Q: What does HSE06 hybrid DFT give for monoclinic Pa2O3Cl4 (C2/m)?
A: The electronic band gap at the HSE06 level is 4.18 eV.